Computed values

r2SCAN+rVV10 run on SiMe3Cl adsorbed on β-Si3N4(0001) with 6.0 Si-H and 6.0 NH per nm², coverage 0.67 × 10¹⁴ cm⁻², molecular state finished: shortest nonbonded Cl···H distance between adsorbate Cl and surface H = 2.61 Å, maximum adsorption-induced Si–Cl bond length change = 0.024 Å